First-principles data

formula & space group & system & theory & remark & E$_{surf}$ [J/m2] \\
\hline
In$_{5}$SnSb$_{3}$Te & P1, triclinic & (203) face & r²SCAN+rVV10 & - & 0.5 \\
HfFeAl & Cmcm, orthorhombic & (010) face & r2SCAN & - & 2.1 \\
Mg$_{3}$Fe$_{20}$B$_{6}$ & Fm-3m, cubic & (111) face & r2SCAN & - & 2.3 \\
MnAl$_{3}$ & P-1, triclinic & (010) face & r2SCAN & - & 1.2 \\
Mn12Ge5 & R32 & (21-31) surface & r2SCAN & - & 1.3 \\
LuGaO$_{3}$ & P6$_{3}$cm, hexagonal & (21-30) face & r2SCAN & - & 1.2 \\
ScHfSi$_{2}$ & Amm2, orthorhombic & (100) face & r2SCAN & - & 1.7 \\
MgMn$_{2}$S$_{4}$ & I4$_{1}$/amd, tetragonal & (110) face & r2SCAN & may be polar & 0.6 \\
CaLa$_{2}$S$_{4}$ & I-42d, tetragonal & (112) face & r2SCAN & - & 0.7 \\
Ba$_{3}$P$_{2}$S$_{8}$ & P-3m1, trigonal & (0001) face & r2SCAN & - & 0.3 \\
YZr4O9 & P1 & (10-1) surface & r2SCAN & may be polar & 0.9 \\
Nd$_{2}$Al$_{3}$Si & Pmm2, orthorhombic & (111) face & r2SCAN & - & 1.1 \\
Mn5Ge & P-1 & (-111) surface & r2SCAN & - & 1.3 \\
BaSiF$_{6}$ & R-3m, rhombohedral & (11-20) face & r2SCAN & - & 0.3 \\
Y$_{3}$Cu$_{2}$ & P4/mbm, tetragonal & (211) face & r2SCAN & - & 1.1 \\
PrFeCo$_{4}$ & P-6m2, hexagonal & (11-21) face & r2SCAN & - & 1.9 \\